First-principles data

Pd5CdAs (space group P4/mmm), -2.25% uniaxial strain along [001], other dimensions held / MACE-MPA-0 (machine-learned potential) / energy relative to the unstrained cell: 5.368 meV/atom / uniaxial stress, positive in tension: -4.696 GPa